DFT results

1. hexagonal Y27GaB53 (space group #187): r2SCAN meta-GGA theoretical density 5.07 g/cm3, energy relative to competing phases 20 meV atom⁻¹, cohesive energy per atom 6.08 eV per atom, DOS at the Fermi level 0.29 per eV per atom
2. Cr2AlB2 MAB phase: r2SCAN meta-GGA theoretical density 5.40 g/cm3, energy relative to competing phases -12 meV atom⁻¹, cohesive energy per atom 4.98 eV per atom, DOS at the Fermi level 0.56 per eV per atom
3. cubic Mn (space group #217): r2SCAN meta-GGA theoretical density 6.38 g/cm3, energy relative to competing phases 119 meV atom⁻¹, cohesive energy per atom 3.11 eV per atom, DOS at the Fermi level 0.92 per eV per atom [expt.: density = 7.44 g/cm³ (cubic (complex), 295 K), cohesive energy = 280.7 kJ/mol (298 K)]
4. tetragonal Sr4Ca11VO16 (space group #139): r2SCAN meta-GGA theoretical density 3.95 g/cm3, energy relative to competing phases 77 meV atom⁻¹, cohesive energy per atom 5.54 eV per atom
5. MgZr3C2 (space group P63/mmc): r2SCAN meta-GGA theoretical density 5.18 g/cm3, energy relative to competing phases 21 meV atom⁻¹, cohesive energy per atom 6.38 eV per atom, DOS at the Fermi level 0.48 per eV per atom
6. monoclinic Ca2Sn3O8 (space group #12): r2SCAN meta-GGA theoretical density 5.20 g/cm3, energy relative to competing phases 16 meV atom⁻¹, cohesive energy per atom 5.13 eV per atom
7. tetragonal GdCd2Sn (space group #123): r2SCAN meta-GGA theoretical density 8.61 g/cm3, energy relative to competing phases -20 meV atom⁻¹, cohesive energy per atom 2.80 eV per atom, DOS at the Fermi level 0.32 per eV per atom
8. tetragonal Li2GaBS4 (space group #82): r2SCAN meta-GGA theoretical density 2.65 g/cm3, energy relative to competing phases 16 meV atom⁻¹, cohesive energy per atom 4.03 eV per atom
9. ThSiO4 (space group P21/c): r2SCAN meta-GGA theoretical density 7.21 g/cm3, energy relative to competing phases 13 meV atom⁻¹, cohesive energy per atom 7.28 eV per atom [expt.: density = 7.1 g/cm³ (huttonite (monazite group), natural mineral)]
10. MgIn2S4 (space group Fd-3m): r2SCAN meta-GGA theoretical density 4.04 g/cm3, energy relative to competing phases -10 meV atom⁻¹, cohesive energy per atom 3.65 eV per atom [expt.: density = 4.132 g/cm³ (spinel, X-ray density)]
11. monoclinic Sb4(TeO4)(PO4)3 (space group #8): vdW-DF-cx theoretical density 4.64 g/cm3, energy relative to competing phases 102 meV atom⁻¹
12. Zn4TeSe3 (space group R3m): r²SCAN+rVV10 theoretical density 5.45 g/cm3, energy relative to competing phases 23 meV atom⁻¹, cohesive energy per atom 2.88 eV per atom
13. Pd5Cd3 (space group Cmmm): r2SCAN meta-GGA theoretical density 11.00 g/cm3, energy relative to competing phases -1 meV atom⁻¹, cohesive energy per atom 3.36 eV per atom, DOS at the Fermi level 0.29 per eV per atom
14. monoclinic Cr4RhSn3(PO4)8 (space group #8): r²SCAN+U theoretical density 4.20 g/cm3, energy relative to competing phases 117 meV atom⁻¹, DOS at the Fermi level 0.17 per eV per atom
15. tetragonal Cd4MnIn2Te8 (space group #119): r²SCAN+rVV10 theoretical density 5.66 g/cm3, energy relative to competing phases 13 meV atom⁻¹, cohesive energy per atom 2.76 eV per atom
16. rhombohedral YCoSc6Br12 (space group #148): r²SCAN+rVV10 theoretical density 4.28 g/cm3, cohesive energy per atom 4.33 eV per atom